First-principles data

[r²SCAN+D3(BJ)-ATM] monoclinic KLaSiS₄ in P2₁, No. 4, neutral K_La defect, 28-atom cell (remark: doubtful: the moment doesn't fit the electron count, so bands are partly filled on this k-mesh): total spin magnetic moment of the cell = 1.333 μB, maximum site-projected spin moment = 0.183 μB